Simulation summary

Crystal, Space group, Case, Functional, Result, measured
CO2, I-42d, -, r2SCAN meta-GGA, heat of formation -0.95 eV atom⁻¹, -
vanadium diarsenide, I4/mcm, (112) face, r2SCAN meta-GGA, surface energy 0.82 J m⁻², -
intermetallic ScZrBi2, P-6m2, -, r2SCAN+rVV10, bulk modulus 74 GPa, -
Ni4Zn3Sn, C2/m, -, r2SCAN meta-GGA, G-modulus 45 GPa; elastic modulus (E) 124 GPa, -
Ni(IO3)2, P3, -, r2SCAN meta-GGA, bulk modulus 39 GPa, -
hexagonal GaHoO3, P6_3cm, -, r2SCANh, heat of formation -3.05 eV atom⁻¹, -
AsK7STe, P6_3mc, -, r2SCAN+rVV10, G-modulus 9 GPa; elastic modulus (E) 22 GPa, -
silicon carbide, Pbca, -, r2SCAN meta-GGA, "m*_DOS,e 0.64 m_0; hole DOS mass 1.07 m_0; minimum CB to CB+1 separation ΔE_min around the CBM 0.00 eV; electron effective mass in the lightest direction 0.30 m_0; heaviest principal electron mass 0.49 m_0; magnitude of the exchange splitting of the conduction band edge 0.00 eV", "SiC (alpha, wurtzite, P63mc): electron mass 0.6 m_e (300 K)"
OSn16Te15, Im-3m, -, HSEsol, heat of formation -0.25 eV atom⁻¹, -
Y5Ir2O12 (yttrium iridium oxide), C2/m, -, r2SCAN meta-GGA, mass per unit volume 6.74 g/cm3; decomposition energy ΔEd (compound minus competing phases) 9 meV/atom; cohesive energy per atom 6.50 eV atom⁻¹, -
La4IrCu2Si3HCl, P3m1, -, r2SCAN meta-GGA, mean specific surface energy of the Wulff polyhedron 0.72 J m⁻²; fraction of the Wulff shape covered by the predominant {hkl} family 56 %; Wulff shape flatness 2.87; elongation of the Wulff shape 1; ECS sphericity 0.78; formation energy E_f of 5 nm NPs -0.857 eV atom⁻¹, -
WC-type ruthenium monoboride, -, -, r2SCAN meta-GGA, G-modulus 193 GPa; elastic modulus (E) 483 GPa, -